ordered Mg0.25Hg0.75Se in Pc, #7 (-1% uniaxial strain along [001]) was studied in PET-OMAD-S (machine-learned potential), where its energy relative to the unstrained structure equals 0.337 meV/atom and its uniaxial stress (tension positive) equals -0.378 GPa.

Au8Mg3 in C2/m, #12 was studied in HSE06, where its E_f equals -0.43 eV atom⁻¹.

Within LDA, Zr4N3 in R3m is found to have a cell volume per atom of 13.2 Å³/atom.

Within vdW-DF-cx, MoAu4 in I4/mmm, #139 is found to have a theoretical band gap of 0.00 eV.

Within r2SCAN, CsKSeF6 in P312 (remark: doubtful) is found to have a directional harmonic mean hole mass ⟨1/m_h*⟩⁻¹ of 4.531 m_0.

Within AM05, VNi in P4/nmm, #129 (remark: doubtful: it includes the strain energy of another functional's geometry) is found to have an E_f of -0.18 eV atom⁻¹.

Hf4AuHgC2 in P-6m2, #187 was studied in MACE-MPA-0 (machine-learned potential), where its E_f equals -0.72 eV atom⁻¹.

Within WC, Rb2Se5 in C2/m (on the lattice of K2Se5) (remark: doubtful: the gap is so narrow that the bands may be inverted) is found to have a CBM effective mass of 0.21 m_0.

Cs4CdZnSn2 in C2/m, #12 was studied in PBEsol, where its θ_D^el equals 98.99 K and its directional harmonic mean hole mass ⟨1/m_h*⟩⁻¹ equals 0.564 m_0.

Within LDA, Sc6Zn6SnPb2 in C2/m (at 9 GPa) is found to have an electronic density of states near the Fermi level (within about 0.4 eV) of 0.718 states/eV per atom.

La4Ni3PdO10 in P-1 was studied in PET-OMat-S (machine-learned potential), where its cell volume per atom equals 13.5 Å³/atom.

Sc4NiPt2Co in R-3m, #166 was studied in PET-OMat-S (machine-learned potential), where its bulk modulus B equals 122 GPa.

Within PBEsol, Ag2CrO2 in P-3m1 (spins 120° spiral) is found to have a net magnetization of 0.00 Bohr magnetons per atom.

Within PET-OMat-S (machine-learned potential), IrNiSi in P4/nmm, #129 is found to have an E_f of -0.49 eV atom⁻¹.

MnOF in P41212, #92 was studied in HSEsol (remark: not the ground state), where its maximum local spin moment equals 3.545 μB.

Sr4CrFeO6 in C2/m, #12 (+1.6% uniaxial strain along [001]) was studied in r2SCAN, where its net magnetization equals 0.00 Bohr magnetons per atom.